Calculated properties

bare Cu(111) versus amorphous SiO2 with 4.1 OH per nm², initial uptake of (cyclopentadienyl)tris(dimethylamido)hafnium after the inhibitor acetic acid (100 Pa; a full layer wherever it stays), precursor at 10 Pa / transition-state theory on r2SCAN+rVV10 (no better than guessing on published processes) (remark: this method missed its lab check on sticking probabilities; first steps on ideal surfaces, not a film's selectivity; one patch of a glass that a learned potential made; the slab has a lower form; this approach missed its lab check on selectivity; uptake on Cu(111) is rough; uptake on SiO2 may be too low) / log10 of the uptake rate on Cu(111) over that on SiO2 (150 °C) -17.6 / log10 of the uptake rate on Cu(111) over that on SiO2 (250 °C) -13.7